Simulation summary

| crystal | functional | remark | base-10 logarithm of the compensating charge per cubic centimeter |
|---|---|---|---|
| silicon alloyed with 35% germanium and grown at 400 °C with 10^20 gallium atoms per cubic centimeter | Our DFT code (r2SCAN) | an upper limit | 12 |
| lithium-doped Cu2O with a dopant concentration of 10^18 cm⁻³, annealed at 400 °C after growth at 600 °C, an anion share of 0 and a hydrogen partial pressure of 10^−1 bar | HSE06 defect energies with PBEsol corrections | hydrogen from H2 or its compound with the anion, whichever gives it the lower chemical potential; an upper limit | 12 |
| silicon alloyed with 10% germanium and grown at 575 °C with 10^18.1 gallium atoms per cubic centimeter | VASP (PBEsol with hybrid band edges) | an upper limit | 12 |
| SnS containing 10^18.3 Na atoms/cm³, grown at 350 °C and anion richness 1 (0 = anion-poor, 1 = anion-rich) | VASP (PBEsol with hybrid band edges) | an upper limit | 12 |
| 4H-SiC crystal grown in hydrogen (10^−1 bar, 1350 °C, anion share 1) with Al incorporated at 10^18.3 cm⁻³ | Our DFT code (r2SCAN) | hydrogen from H2 or its compound with the anion, whichever gives it the lower chemical potential; an upper limit | 12 |
| Ge:Ga,Sn grown at 900 °C with [Ga] = 10^19.85 cm⁻³ and [Sn] = 10^20.7 cm⁻³ | Our DFT code (r2SCAN) | an upper limit | 12 |
| Si:Ga (N_Ga = 10^17.15 cm⁻³, T_growth = 600 °C) | VASP (PBEsol with hybrid band edges) | an upper limit | 12 |
| beryllium-doped BAs with a dopant concentration of 10^19.36 cm⁻³, annealed at 700 °C after growth at 800 °C, an anion share of 0 and a hydrogen partial pressure of 10^−1 bar | HSE (25% exact exchange, 33% in cubic BN) defect energies in mass action | an upper limit | 12 |